DFT results

When PbS2 [No. 140] is calculated with HSE06, the calculated least direct gap is 1.34 eV.

We ran r2SCAN on Sr3CaSi8 [R32] and found that its net moment is 0.0 μB/atom.

We ran r2SCAN on Li8Sb2O9 [No. 2] (non-spin-polarized) and found that its volume is 10 Å³/atom.

When Si2O3(OH)2 [No. 37] is calculated with r2SCAN, the electronic permittivity by r2SCAN is 2.21.

We ran r2SCAN on Zr4Ti3Cu6 [No. 166] and found that its calculated band gap is 0.0 eV.

When TlCuS [No. 62] is calculated with r2SCAN, the net moment is 0.0 μB/atom.

When Cs2BaCaSb2 [P-4m2] is calculated with r2SCAN+rVV10, the net moment is 0.0 μB/atom.

We ran r2SCAN+rVV10 on K2BeP2 [No. 62] and found that its net moment is 0.0 μB/atom.

When LiFe2NbO6 [Fdd2] is calculated with r2SCAN+U, the volume is 11 Å³/atom.

When K3Ca2Cm3S8 [No. 166] is calculated with r2SCAN, the largest atomic moment is 6.70 μB.

We ran DD-r2SCANH on B2O3 [P61] and found that its calculated band gap is 11.7 eV. Experiment gives B2O3 (amorphous) an optical gap of 7.2 eV (UV absorption edge).

We ran PBE on Mo3Ni6Cu [No. 47] and found that its net moment is 0.0 μB/atom.